DFT results

We ran DFT (PBE) on the (110) face of vacancy-ordered double perovskite cesium hexachloroplumbate(IV) (Fm3̄m, #225) (film 15.3 angstroms in thickness) and found that its ionization potential is 7.29 eV.
When rhombohedral ruthenium aluminide (R3̄m, #166) ((111) biaxial strain, ε∥ = -1.5%) is calculated with DFT (PBE), the density of states within about 0.4 eV of the Fermi level is 0.712 states/eV per atom.